zinc-blende aluminum phosphide, Co substitutional on Al | hybrid DFT (HSE06) | nearest-neighbour Co–P distance, charge state +1 2.32 angstrom | distance of the Co atom from the lattice site, charge +1 0.01 angstrom | nearest-neighbour Co–P distance, charge state 0 2.34 angstrom | distance of the Co atom from the lattice site, charge 0 0.01 angstrom | nearest-neighbour Co–P distance, charge state -1 2.34 angstrom | distance of the Co atom from the lattice site, charge -1 0.02 angstrom